clean Ru(0001), reaction Ru(tmm)(CO)3 → Ru(tmm)(CO)2* + CO* (Ru(tmm)(CO)3 = tricarbonyl(trimethylenemethane)ruthenium) at a full inhibitor layer of ethanethiol (bound by EtSH → C2H5S* + ½ H2; 6.3 per nm²), 1.57 nm² supercell
functional: optB88-vdW//r²SCAN+rVV10
remark: not checked against measurements; a spectator ligand has slipped on or left its metal; the inhibitors move aside, over an unknown barrier
reaction energy (from the separated reactants to the adsorbed products): 2.36 eV

the gas-phase dissociative ionization e⁻ + H3PO4 → PO(OH)2⁺ + OH + 2 e⁻, parent molecule: phosphoric acid
functional: PBE0-D3(BJ)//ωB97X-D3(BJ)
remark: not checked against measurements
thermochemical threshold energy at 0 K: 13.14 eV

AlN, N interstitial next to a N interstitial (N_i–N_i), defect charge of +2
functional: r²SCAN
remark: such values missed their lab check
initial-state N 1s binding-energy shift from the perfect crystal (one atom 0.6 Å from the defect's centre, the lower in value of 2 sorts there): 5.92 eV
initial-state N 1s binding-energy shift from the perfect crystal (one atom 0.6 Å from the defect's centre, the higher in value of 2 sorts there): 6.06 eV
initial-state N 1s binding-energy shift from the perfect crystal (one atom 1.7 Å from the defect's centre): 3.00 eV
initial-state N 1s binding-energy shift from the perfect crystal (one atom 1.8 Å from the defect's centre): 3.30 eV
initial-state N 1s binding-energy shift from the perfect crystal (mean over 2 atoms 2.8 Å from the defect's centre): 1.01 eV
initial-state N 1s binding-energy shift from the perfect crystal (mean over 2 atoms 3.0 Å from the defect's centre): 0.91 eV

the aqueous cleavage of the Ge-H bond of Ge(GeH3)2(OH)-H (a cluster model of germanium) by HF2⁻, 3 further explicit waters, etchant at 1 mol/L, associative path
functional: ωB97M-V/SMD//B3LYP-D4
remark: this method missed its lab check; ωB97M-V's barriers for Ge and SiGe are far above those from measured etch rates
Gibbs energy barrier at 25 °C (largest rise from the reactants or any minimum reached first): 116.2 kJ/mol
log10 of the Eyring rate per bond in s⁻¹ (25 °C, 1 mol/L of etchant): -7.6
log10 of the second-order Eyring rate constant per bond in L mol⁻¹ s⁻¹ (25 °C, dilute limit): -7.6

hydroxylated (0001) surface of α-Al2O3 with a bridging OH density of 15.3 nm⁻², Cl atom (in BCl2; bonded to B; accepting an H bond from O; one of 2 alike) of the adsorbed product of the step O-H* + BCl3 → O-BCl2* + HCl, coverage 0.73 × 10¹⁴ cm⁻²
functional: HSE06 ΔSCF on r²SCAN+rVV10 geometries
remark: not checked against measurements; the product may have lower forms
core-level Cl 2p3/2 binding-energy shift (relative to Cl bonded to B in gaseous BCl3): -2.08 eV

the gas-phase dissociative ionization e⁻ + LaH(vinyl)2 → LaH(vinyl)⁺ + C2H3 + 2 e⁻
functional: ωB97M-V//ωB97X-D3(BJ)
remark: not checked against measurements
thermochemical threshold energy at 0 K: 8.59 eV

baddeleyite-type HfO2, substitutional F impurity at the O site next to an O vacancy (F_O–V_O), 4-fold Hf-coordinated O site (mean distance 2.20 Å) and 3-fold Hf-coordinated O site (mean distance 2.08 Å), total magnetic moment 1 μB for q = 0 and 0 μB for q = -1
functional: HSE
transition level above valence band (0/-1): 5.39 eV
transition level below conduction band (0/-1): 0.33 eV

GeSi3 in P-4m2, interstitial C, an ordered alloy
functional: DD-RSH-CAM
distance from the C atom to its nearest neighbour, Si (charge +1): 1.78 Å
distance from the C atom to its nearest neighbour, Si (charge 0): 1.74 Å
distance from the C atom to its nearest neighbour, Si (charge -1): 1.77 Å